First-principles data

- BaCu (space group No. 194): DFT (r2SCAN) ε_d of occupied Cu states -2.96 eV
- KPd2Cu3 (space group P6/mmm): DFT (r2SCAN) ε_d of occupied Cu states -2.25 eV